Task: estimate the r2SCAN on r2SCAN+rVV10 geometries result for a surface Ru atom (bonded to 9 Ru, and to O and Al of the adsorbate; level with the adsorbate-free surface's top heavy atom) beside intact adsorbed AlMe2(OiPr) on pristine Ru(0001) (at a coverage of 0.99/nm²) (remark: at best metastable, as a reacted form is lower).
Answer: ground-state Bader charge of Ru 0.03 e and Ru Bader charge (core-hole state, incl. hole charge) -0.24 e